Calculated properties

the transition state for the gas-phase abstraction reaction MoOF₄ + CH₃ → MoOF₃ + CH₃F (on the doublet potential energy surface) was studied in ωB97X-D3(BJ), where its imaginary frequency magnitude equals 812 1/cm, its bond length d_Mo–C of the additional bond between the two reacting species equals 3.49 Å, its bond order (Mayer) of the additional Mo···C bonding interaction between the reactants equals 0.30, its Hirshfeld charge of the first reactant fragment equals -0.21 e and its net spin population (α − β) on the first reactant moiety equals 0.42.

TS(RuOF₄ + H₂O → Ru(OH)₂F₄, gas-phase addition) (triplet pathway) was studied in ωB97X-D3(BJ) (remark: spin-contaminated), where its imaginary frequency magnitude equals 1128 1/cm, its Hirshfeld charge of the first reactant fragment equals -0.05 e and its net spin population (α − β) on the first reactant moiety equals 1.96.

Within ωB97X-D3(BJ), the saddle point for the gas-phase CoCl₂ + H → CoCl + HCl abstraction reaction (triplet pathway) is found to have an imaginary frequency magnitude of 490 1/cm, a bond length d_Co–H of the additional bond between the two reacting species of 1.52 Å, a bond order (Mayer) of the additional Co···H bonding interaction between the reactants of 0.63, a Hirshfeld charge of the first reactant fragment of -0.08 e and a net spin population (α − β) on the first reactant moiety of 2.10.

the transition state for the gas-phase ligand-exchange reaction MoOF₄ + SiH₂Cl₂ → MoOClF₃ + SiH₂ClF (on the singlet surface) was studied in ωB97X-D3(BJ), where its imaginary frequency magnitude equals 162 1/cm and its Hirshfeld charge of the first reactant fragment equals 0.01 e.

the HF + cyclo-(OSiH₂OSiH₂OSiH₂OSiH₂) → HOSiH₂OSiH₂OSiH₂OSiH₂F transition state (gas phase) (singlet path; second reactant: a molecular model of a siloxane ring of four Si; surface modeled: silica) was studied in ωB97X-D3(BJ), where its imaginary frequency magnitude equals 646 1/cm and its Hirshfeld charge of the first reactant fragment equals -0.06 e.

the transition state of the gas-phase abstraction Ir(EtCp)(cod) + H → Ir(cyclo[CH2CH2CHCHCH2CHCHCH])(EtCp) + H2 (doublet path; cod: 1,5-cyclooctadiene) was studied in ωB97X-D3(BJ), where its imaginary frequency magnitude equals 1317 1/cm, its Hirshfeld charge of the first reactant fragment equals 0.05 e and its net spin population (α − β) on the first reactant moiety equals 0.54.

Within ωB97X-D3(BJ), the transition state of the gas-phase abstraction Ru(PhEt)(chd) + CH3 → Ru(cyclo[C(CHCH3)CHCHCHCHCH])(chd) + CH4 (doublet path; PhEt: ethylbenzene, chd: 1,3-cyclohexadiene) is found to have an imaginary frequency magnitude of 1730 1/cm, a Hirshfeld charge of the first reactant fragment of 0.01 e and a net spin population (α − β) on the first reactant moiety of 0.47.

the transition state of the gas-phase ligand exchange Co(acac)2 + BH3 → CoH(acac) + BH2OC(CH3)(CHC(CH3)(O)) (quartet path, step 1 of 2; acac: acetylacetonate) was studied in ωB97X-D3(BJ), where its imaginary frequency magnitude equals 116 1/cm, its bond length d_Co–B of the additional bond between the two reacting species equals 2.61 Å, its bond order (Mayer) of the additional Co···B bonding interaction between the reactants equals 0.14, its Hirshfeld charge of the first reactant fragment equals 0.29 e and its net spin population (α − β) on the first reactant moiety equals 2.95.